Simulation summary

PBEsol run on AlN(10-10) slab with a single H adsorbed on every top-layer N and a single NH2 on every top-layer Al, band of the N-H stretch of hydrogen-bonded NH2 bonded to Al (one mode per cell) at the reacting site after the step N-H* + HfCl4 → N-HfCl3* + HCl, lateral cell size 0.9 nm² (remark: not checked against measurements; the product may have lower forms) finished: infrared intensity per cell for polarization perpendicular to the surface = 0.6 km/mol
r2SCAN ΔSCF on r2SCAN+rVV10 geometries run on bare Ir(111), Cl atom (bonded to Al) of intact adsorbed AlCl3, coverage 0.98 per nm² (remark: not checked against measurements) finished: Cl 2p3/2 XPS chemical shift referenced to Cl bonded to Al in the free AlCl3 molecule after addition of the adsorbate-free surface's work function = -2.72 eV, Cl 2p3/2 CLS in the initial-state approximation, relative to Cl bonded to Al in gas-phase AlCl3, after addition of the adsorbate-free slab's work function = -0.77 eV, final-state effect on the Cl 2p3/2 core-electron binding energy shift from Cl bonded to Al in gaseous AlCl3, with energy scales aligned by adding the adsorbate-free surface's work function = -1.95 eV
r2SCAN-D4//ωB97X-D3(BJ) run on gas-phase MnO(OH) fragmenting into Mn(OH) and atomic oxygen (remark: not checked against measurements) finished: bond dissociation energy at 0 K = 4.45 eV
harmonic transition-state theory on optB88-vdW//rev-vdW-DF2 run on dissociation of adsorbed WI4 into WI3* and I* on Si-terminated t-WSi2(112) (tetragonal) (remark: the same calculation in rev-vdW-DF2 missed its lab check on barriers; the surface itself rearranges) finished: base-10 logarithm of the forward reaction rate constant in s⁻¹ at 200 °C = 11.7, base-10 logarithm of the forward reaction rate constant in s⁻¹ at 300 °C = 11.8, base-10 logarithm of the forward reaction rate constant in s⁻¹ at 400 °C = 11.9, log10 of the reverse rate coefficient in s⁻¹ per surface site at 300 °C, for unit coverages of the reacting species = -3.0
r2SCAN on r2SCAN+rVV10 geometries run on (101) surface of α-cristobalite SiO2 bearing 2.4 trimethylsiloxy and 2.4 OH groups per square nanometer, surface C atom (bonded to 3 H and Si; 1.9 Å below the surface's top heavy atom; one of 2 alike) (remark: one of several forms of this termination) finished: ground-state Bader charge of C = -0.77 e, Q_Bader of C (final state, incl. core-hole charge) = -1.41 e, CLS_max − CLS_min for C 1s over like atoms (initial state) = 0.10 eV
HSE06 run on In3AlAs4 [P-43m], interstitial N, an ordered alloy (remark: a lower state may be missing; a charge may not be stable; this method missed its lab check) finished: lowest charge state that is stable = -1 e
harmonic transition-state theory on r2SCAN+rVV10//rev-vdW-DF2 run on PF3* dissociation to PF2* + F* on the IrAl(110) surface exposing both Al and Ir (remark: the same calculation in rev-vdW-DF2 missed its lab check on barriers; no saddle, as the path falls straight to the products) finished: base-10 logarithm of the forward reaction rate constant in s⁻¹ at 200 °C = 8.6, base-10 logarithm of the forward reaction rate constant in s⁻¹ at 300 °C = 9.3, base-10 logarithm of the forward reaction rate constant in s⁻¹ at 400 °C = 9.8, log10 of the reverse rate coefficient in s⁻¹ per surface site at 300 °C, for unit coverages of the reacting species = 8.9, reactive sticking coefficient at 300 °C (log10) = 0.0
ωB97X-D3(BJ) run on gaseous HfMeF2⁺, singlet, cation of: difluoro(methyl)hafnium finished: zero point energy (ZPE) = 1.052 eV, harmonic frequency of the softest vibrational mode = 113 1/cm, largest harmonic wavenumber = 3118 1/cm
binary-encounter-Bethe (BEB) theory on Hartree-Fock orbitals with an ωB97M-V threshold run on gaseous SiClBrI, name: bromochloroiodosilyl radical (remark: not checked against measurements) finished: Maxwell-averaged electron ionisation rate coefficient ⟨σv⟩ at Te = 2 eV = 5.5e-16 m³/s, Maxwell-averaged electron ionisation rate coefficient ⟨σv⟩ at Te = 3 eV = 4.2e-15 m³/s, Maxwell-averaged electron ionisation rate coefficient ⟨σv⟩ at Te = 5 eV = 2.5e-14 m³/s, Maxwell-averaged electron ionisation rate coefficient ⟨σv⟩ at Te = 10 eV = 1.2e-13 m³/s
r²SCAN run on low-density amorphous structure of InGaZnO4 at 4.75 grams per cubic centimetre, O atom (bonded to 1 In, 1 Ga and 1 Zn; to 2 In, 1 Ga and 1 Zn without the defect; 2.78 Å from the defect) at interstitial H (charge -1; as a hydroxyl; nearest metals Zn at 2.4 Å, In at 2.5 Å, Zn at 2.5 Å, Zn at 2.9 Å and Ga at 3.1 Å) (remark: not checked against measurements; a learned potential made the glass; metals trap two of the electrons, and in HSE06 such forms are almost never as stable as charge +1; without the cell's charged background, about 0.2 eV higher per unit of positive charge; with the core hole its sign may differ) finished: O 1s XPS binding energy shift (initial-state approximation) referenced to the mean of all O sites in the defect-free film = -0.38 eV, initial-state chemical shift of the O 1s XPS binding energy from the same atom's defect-free value = -0.57 eV
ωB97M-V//PBE0-D3(BJ) run on gas-phase reaction Al(N(CH3)2)2(CH3) → AlH(N(CH3)2)(CH3) + CH3NCH2 (remark: this method missed its lab check) finished: ΔHr(T = 298 K) = 167.3 kJ/mol
ωB97M-V/SMD//B3LYP-D4 with no outer waters run on aqueous [Y(NH3)(H2O)7]³⁺, square antiprismatic, singlet finished: IAO-derived charge on the yttrium atom = 1.51 e, intrinsic atomic orbital charge on the ammonia ligand = 0.21 e, mean net charge per inner-sphere water molecule in the intrinsic atomic orbital basis = 0.18 e, IAO charge on the most positive H = 0.436 e
DD-PBE0 on HSE06 geometries run on hafnium(IV) oxide [Pca21, no. 29], V_{Hf}, charge -3, spin 1/2, about C1 symmetry, nucleus: Hf with 7 O at 2.00 to 2.27 Å, 2.12 Å from the atom with the most spin (remark: this charge is never the stable one; the electron may be partly the host's own) finished: spin-up minus spin-down electron count in the atom's Voronoi cell = -0.009 electrons
ωB97M-V/SMD//B3LYP-D4 run on Si nitride Si-N bond cleavage by OH⁻ (Si(OH)3-NH2 cluster, aqueous phase), 1 further explicit water, etchant at 1 mol/L, associative path (remark: this method missed its lab check; with so few waters the separated reactants lie too high, so the etchant seems too reactive) finished: electronic energy change on forming the reactant complex from the isolated reactants = -76.8 kJ/mol, electronic energy of TS1 (Si–O bond formation and H transfer) relative to the separated reactants = -29.6 kJ/mol, electronic energy of INT1 (adduct) relative to the isolated reactants = -67.0 kJ/mol, electronic energy of the second transition state (hydrogen transfer) with respect to the isolated reactants = -46.1 kJ/mol, relative electronic energy of the second intermediate (adduct, separated reactants set to zero) = -76.6 kJ/mol, relative electronic energy of TS3 (H transfer, separated reactants set to zero) = -69.8 kJ/mol
HSE06-D3//r2SCAN+rVV10 run on Ta(NMe2)5 adsorbed on β-Si3N4(0001) with 6.0 F and 6.0 NH per nm², associative (non-dissociative) adsorption at 0.67 nm⁻² (remark: not checked against measurements) finished: adsorption energy, defined as E(adsorbate/surface) − E(surface) − E(free adsorbate) = -0.79 eV
r2SCAN + Landauer transport run on sulfur on the Ru sublattice at the Σ3 (112)[1-10] symmetric tilt grain boundary in RuAl with the CsCl structure, with 1.15 solute atoms per square nanometre (remark: this method missed its lab check on pure metals' clean boundaries; may not be converged) finished: added area-specific resistance vs. the undoped boundary = 0.263 fΩ m², RA = 0.918 fΩ m², mean electron reflectance = 55.6 %, ballistic Landauer conductance per unit area = 0.6049 ×10¹⁵ S/m²
LDA run on rutile TiO2 with 1 Al for Ti and 1 F for O in 8 formula units, lowest arrangement found, (101) film clamped to the lattice of SnO2, space group P1, the ideal rutile cell's axes (remark: not checked against measurements; for one orientation of the dopants; undoped rutile TiO2 comes out much too soft; includes local shifts around the defects) finished: average Ti polar off-centering along a = 0.095 Å, avg. Ti polar shift ∥ b = 0.011 Å, average polar shift of Ti in the c direction = 0.103 Å
TASK on r2SCAN geometries run on cubic SiC (3C, F-43m) with 3.12% of the carbon atoms replaced by indium (1.5×10²¹ cm⁻³), periodic neutral impurities, r2SCAN lattice of the undoped host, spin-orbit coupling neglected (remark: not checked against measurements) finished: energy of the lowest majority-spin VBM-derived level relative to the undoped VBM = -0.302 eV, spectral weight (SW) of the lowest-energy majority-spin level arising from VBM splitting = 79 %, ΔE_VBM (doped − undoped, 2nd-lowest sublevel, maj. spin) = 1.676 eV, 2nd-lowest Ev sublevel spectral weight (majority spin) = 16 %
ωB97M-V/SMD//B3LYP-D4 run on aqueous oxidation of the Si-B bond of SiH2(OH)-BH3⁻ (a cluster model of boron-doped silicon) by H2O2, etchant conc. 1 M, single-step oxidation, 3 added explicit H₂O (remark: this method missed its lab check) finished: electronic energy change on forming the reactant complex from the isolated reactants = -37.5 kJ/mol, product complex (PC) electronic energy relative to infinitely separated reactants = -533.7 kJ/mol
r2SCAN with a full core hole run on amorphous In-Ga-Zn oxide (In:Ga:Zn = 2:1:2), O atom (of those within 4 Å) whose 1s level changes most at an O vacancy (charge 0) (remark: such values missed their lab check; a learned potential made the glass; some sites may ionize in a larger cell) finished: first-moment (centroid) shift ΔE of the O K-edge absorption versus the same atom in the defect-free host, mean for 16 sites = -0.02 eV, shift in the center of gravity of the O K-edge absorption spectrum relative to the same atom in the defect-free structure, lowest value among 16 sites = -0.33 eV, defect-induced shift of the O K-edge XAS centroid for the same atom (highest of 16 sites) = 0.20 eV, standard deviation (1σ) of the O K-edge absorption centroid shift over 16 sites = 0.14 eV, change in centroid energy of an atom's O K-edge absorption on introducing the defect, averaged over the 4 sites with a first coordination shell of 2 Ga and 1 Zn = 0.03 eV, change in centroid energy of an atom's O K-edge absorption on introducing the defect, averaged over the 4 sites with a first coordination shell of 2 In and 2 Zn = -0.05 eV
ωB97M-V//ωB97X-D3(BJ) run on gaseous Mo(OMe)3, name: trimethoxomolybdenum (remark: not checked against measurements; a ground state's spin is unsure) finished: IP_ad = 6.42 eV
RPBE run on asymmetric 37° grain boundary in hexagonal close-packed ruthenium with boundary planes (-1 -1 2 1)/(-1 1 0 0) (remark: not checked against measurements) finished: GBE = 2.08 J/m²
HSE06 on r2SCAN geometries run on amorphous In-Zn oxide (In:Zn = 5:1), O atom (bonded to 3 In and 1 Zn; to 3 In without the defect; 2.46 Å from the defect) at interstitial H (charge -1; as H on metal; nearest metals In at 2.0 Å, In at 2.0 Å, In at 2.7 Å, In at 3.1 Å and In at 3.2 Å) (remark: such values missed their lab check; a learned potential made the glass; usually not the lowest form at this charge; includes a lasting rearrangement of the glass) finished: electric quadrupole coupling constant C_Q of the O-17 nucleus = -2.66 MHz
r²SCAN run on gallium monoarsenide [F-43m, no. 216], strained along the (100) plane normal, no lateral cell relaxation finished: true tensile stress at 18% strain = 15.9 GPa, true tensile stress at 21% strain = 17.4 GPa, true tensile stress at 24% strain = 18.6 GPa, true tensile stress at 27% strain = 19.5 GPa, true tensile stress at 30% strain = 20.0 GPa, true tensile stress at 33% strain = 20.2 GPa
ωB97X-D3(BJ) run on gaseous SnBrI2, name: bromodiiodotin finished: zero point energy (ZPE) = 0.055 eV
rev-vdW-DF2//r2SCAN+rVV10 run on clean Si(001)-(2×1) with one C substituted at the closest like top-layer site that is not bonded to the reaction site, reaction SiH4(g) → SiH3* + H* (dissociative adsorption) at the two atoms of one dimer (bare Si and bare Si), 2.36 nm² slab cell (remark: r2SCAN+rVV10 missed its lab check on barriers) finished: Ea from the adsorbed state = 0.25 eV, apparent activation energy (TS relative to the separated reactants) = -0.09 eV, reverse barrier = 1.98 eV
r2SCAN+rVV10 run on Sc-doped polar orthorhombic ZrO2 (Pca2₁) with Sc on 6.25% of cation sites and charge-compensating vacancies on 1.56% of O sites, (001) film, εxx = εyy = +3%, single SQS cell (Zr30Sc2O63) finished: ρ = 5.625 g/cm³, effective polar phonon frequency ω_eff = 273 1/cm
r2SCAN+rVV10 run on zinc blende GaN co-doped with 12.5% Zn and 12.5% Si on the cation sites, stress-free, Ga36Zn6Si6N48 SQS supercell, one configuration finished: effective number of nearest neighbors of N = 3.8, mean bond length at N sites = 1.912 Å
r²SCAN run on amorphous indium-zinc oxide (2:1 In:Zn), O atom (neighbours In at 2.07 Å (which has 3 O), In at 2.09 Å (4 O), In at 2.20 Å (6 O); 2.14 Å from the defect) at an O vacancy (charge +1; the missing O was bonded to 2 In and 2 Zn; nearest metals In at 1.8 Å, Zn at 2.3 Å, Zn at 2.6 Å, In at 2.6 Å and Zn at 3.3 Å) (remark: a learned potential made the glass; it may ionize in a larger cell; this form is never the stable one in HSE06) finished: Ns↑ − Ns↓ in the atom's PAW sphere = 0.008 electrons, p component of the local spin magnetization in the PAW sphere = 0.079 electrons
r2SCAN+rVV10 run on an O vacancy near the interface of HfO2/SiO2 on Si0.75Ge0.25(001) strained to Si, 0.7 Å into the amorphous SiO2 from interface 1, the upper (001) face of Si0.75Ge0.25 against SiO2, total charge 0, reaction: Si-Si + H2 → Si-H + H-Si (remark: one path at one site in one model; not checked against measurements) finished: transition-state energy, ETS, with the bare neutral site and H2 in the gas phase as the energy zero = 1.50 eV, EFS − E(site⁰) − E(H2, gas) = -0.83 eV
HSE06 on r2SCAN geometries run on amorphous Ga-Zn oxide (Ga:Zn = 1:5), O atom (bonded to 4 Zn at 1.97 to 2.09 Å), defect-free, quenched sample 1 (remark: such values missed their lab check; a learned potential made the glass) finished: electric quadrupole coupling constant C_Q of the O-17 nucleus = 1.48 MHz
PBEsol run on ScAl [Pm-3m, no. 221], Al lattice sites left vacant at random, c = 6.1/100 per lattice site, or 12% relative to Al sites only finished: RMS atomic displacement from lattice sites = 0.13 Å, largest principal strain against the perfect crystal at equal volume (in any cell, uncertain by up to 2 points) = 1.2 %